Computed values

Calculations on K2Pt(SH)6 (P-3) with r²SCAN+rVV10 yield an electron density of states mass of 2.9 m_e, an effective density of conduction states at 300 K of 1.2e+20 per cm³, a distance to the next conduction band of 0.37 eV, a hole mass of 9.1 m_e, a hole density of states mass of 16 m_e and an effective density of valence states at 300 K of 1.7e+21 per cm³.
With r²SCAN+U, we obtain for ZnInTiF6 (C2/c) an electron density of states mass of 23 m_e, an effective density of conduction states at 300 K of 2.7e+21 per cm³, a distance to the next conduction band of its spin of 0.00 eV, a distance to the conduction bottom of the other spin of 0.60 eV, a hole mass of 35 m_e and a hole density of states mass of 16 m_e.
With r²SCAN+rVV10, we obtain for ZnGa2Te3S (P1) an electron density of states mass of 0.24 m_e, an effective density of conduction states at 300 K of 2.9e+18 per cm³, a distance to the next conduction band of 0.69 eV, a hole mass of 0.50 m_e, a hole density of states mass of 1.4 m_e and an effective density of valence states at 300 K of 4.1e+19 per cm³.
With r²SCAN+rVV10, we obtain for K3Pm2SmTe6 (C2/m) an electron density of states mass of 1.3 m_e, an effective density of conduction states at 300 K of 3.7e+19 per cm³, a distance to the next conduction band of 0.26 eV, a hole mass of 0.53 m_e, a hole density of states mass of 1.0 m_e and an effective density of valence states at 300 K of 2.6e+19 per cm³.
Calculations on ZnNpF6 (Fm-3m) with DFT (r2SCAN) yield an electron density of states mass of 22 m_e, an effective density of conduction states at 300 K of 2.6e+21 per cm³, a distance to the next conduction band of its spin of 0.00 eV, a distance to the conduction bottom of the other spin of 0.25 eV, a hole density of states mass of 36 m_e and an effective density of valence states at 300 K of 5.3e+21 per cm³.
Calculations on V3SeCl7 (Cm) with r²SCAN+U+rVV10 yield an electron density of states mass of 10 m_e, an effective density of conduction states at 300 K of 8.3e+20 per cm³, a distance to the next conduction band of its spin of 0.01 eV, a hole mass of 6.0 m_e, a hole mass within layers of 15 m_e and a hole density of states mass of 5.3 m_e.
Calculations on LaCuMgTe3 (P21/m) with r²SCAN+rVV10 yield an electron density of states mass of 0.50 m_e, an effective density of conduction states at 300 K of 8.8e+18 per cm³, a distance to the next conduction band of 0.37 eV, a hole mass of 0.68 m_e, a hole density of states mass of 1.2 m_e and an effective density of valence states at 300 K of 3.1e+19 per cm³.
Calculations on AgTeOF3 (P42/n) with DFT (r2SCAN) yield an electron density of states mass of 8.7 m_e, an effective density of conduction states at 300 K of 6.4e+20 per cm³, a distance to the next conduction band of 0.00 eV, a hole mass of 2.1 m_e, a hole density of states mass of 4.5 m_e and an effective density of valence states at 300 K of 2.4e+20 per cm³.
With DFT (r2SCAN), we obtain for Ca2InGaO5 (Cmc21) an electron density of states mass of 0.35 m_e, an effective density of conduction states at 300 K of 5.1e+18 per cm³, a distance to the next conduction band of 1.35 eV, a hole mass of 2.2 m_e, a hole density of states mass of 7.6 m_e and an effective density of valence states at 300 K of 5.2e+20 per cm³.
With DFT (r2SCAN), we obtain for BaSr3Np2N6 (C2/m) an electron density of states mass of 0.75 m_e, an effective density of conduction states at 300 K of 1.6e+19 per cm³, a distance to the next conduction band of its spin of 0.53 eV, a hole mass of 13 m_e, a hole density of states mass of 9.3 m_e and an effective density of valence states at 300 K of 7.2e+20 per cm³.
With DFT (r2SCAN), we obtain for ReO3-type CaHfF6 an electron density of states mass of 0.66 m_e, an effective density of conduction states at 300 K of 1.4e+19 per cm³, a distance to the next conduction band of 0.17 eV, a hole mass of 5.8 m_e, a hole density of states mass of 21 m_e and an effective density of valence states at 300 K of 2.5e+21 per cm³.
Calculations on C20H26CoF8N4O10 (P-1) with r²SCAN+rVV10 yield an electron density of states mass of 14 m_e, an effective density of conduction states at 300 K of 1.4e+21 per cm³, a distance to the next conduction band of its spin of 0.91 eV, a distance to the conduction bottom of the other spin of 0.92 eV, a hole density of states mass of 12 m_e and an effective density of valence states at 300 K of 1e+21 per cm³.